DFT results

Compound  Symmetry  Method  Number of 4s electrons per germanium atom in filled states  Centre of gravity of the occupied Ge 4s states with respect to the Fermi energy [eV]  Number of 4p electrons per germanium atom in filled states  Centre of gravity of the occupied Ge 4p states with respect to the Fermi energy [eV]  Number of 2p electrons per fluorine atom in filled states  Centre of gravity of the occupied F 2p states with respect to the Fermi energy [eV]
Sr10Ge6F  I-42m  r2SCAN meta-GGA  1.7  -7.33  4.1  -1.10  5.8  -6.87